Mo1 Se4 Ta1 (P6̄m2), substitutional Nb on the Ta site (Nb_{Ta}), 1/4 substitution
functional: PBE+D3(BJ)
DOS near EF (about ±0.4 eV): 0.372 states/eV per atom